With ωB97X-D3(BJ), we obtain for the protolysis of Pt(MeCp)Me3 with PH₃ in the gas phase, yielding Pt(CH₃)₃(PH₂) + MeCpH (MeCpH: 1-methylcyclopentadiene) (remark: a species has a lower, rearranged form) a Pt–P internuclear separation for the new bond in the first-listed product of 2.21 Å, a Mayer bond index for the Pt-P bond formed in the first product of 1.19 and a Hirshfeld partial charge on the Pt atom of the first product of 0.47 e.